First-principles data

- B2 YRh, (110) facet, 12.0 Å film: DFT (PBEsol) mean distance to the nearest neighbour 2.867 Å, distance between the film's outermost nuclei 9.730 Å, shortest distance between two atoms 2.766 Å